| Crystal | System | Functional | Total IAO charge on the outer water molecules [e] |
|---|---|---|---|
| aqueous [SbOF<sub>4</sub>(OH)]²⁻ ion | geometry: octahedral, multiplicity: 1 | ωB97M-V/SMD//B3LYP-D4 with 12 explicit outer waters | -0.47 |
| aqueous [Fe(CN)2(H2O)4]⁺ | octahedral, doublet, ligand bound by 2 C; ligand, in any protonation state: cyanide | ωB97M-V/SMD//B3LYP-D4 with 12 explicit outer waters | 0.61 |
| [Pd(C<sub>2</sub>H<sub>8</sub>N<sub>2</sub>)<sub>2</sub>]2+ in water | square planar, singlet, ligand bound by 4 amine N; ligand, in any protonation state: ethylenediamine | ωB97M-V/SMD//B3LYP-D4 with 12 explicit outer waters | 0.25 |
| aqueous [Sn(C5H7O2)(OH)(H2O)] | seesaw, singlet, ligand bound by 2 carbonyl O; ligand, in any protonation state: acetylacetonate | ωB97M-V/SMD//B3LYP-D4 with 12 explicit outer waters | -0.17 |
| [Mg(C<sub>2</sub>H<sub>7</sub>O<sub>7</sub>P<sub>2</sub>)(H<sub>2</sub>O)<sub>4</sub>]+ in water | octahedral, singlet, ligand bound by 2 phosphoryl O, protonated at alcohol O and phosphoryl O ×3; ligand, in any protonation state: 1-hydroxyethane-1,1-diphosphonate | ωB97M-V/SMD//B3LYP-D4 with 12 explicit outer waters | 0.42 |
| [Rh(SO<sub>4</sub>)(H<sub>2</sub>O)<sub>5</sub>]+ in water | octahedral, singlet, ligand bound by 1 sulfuryl O; ligand, in any protonation state: sulfate | ωB97M-V/SMD//B3LYP-D4 with 12 explicit outer waters | 0.63 |